Computed values

amorphous phase of InGaZnO4 (270 K/ps quench), O atom (bonded to 1 In, 1 Ga and 1 Zn; 3.59 Å from the defect) at interstitial H (charge -1; as a hydroxyl; nearest metals Ga at 2.3 Å, Ga at 2.3 Å, Zn at 2.4 Å, Zn at 2.5 Å and In at 3.2 Å)
functional: HSE06 on r²SCAN geometries
remark: such values missed their lab check; a learned potential made the glass; metals trap two of the electrons, and in HSE06 such forms are almost never as stable as charge +1; includes a lasting rearrangement of the glass
¹⁷O C_Q: 4.13 MHz